Calculated properties

| Compound | Case | Theory | Remark | Energy relative to the ferromagnetically initialized state [meV per Fe atom] |
|---|---|---|---|---|
| L10 PdFe | ↑↓↑↓ spin stacking of (100) planes | DFT (PBE) | doubtful: it includes the strain energy of another functional's geometry | 99.18 |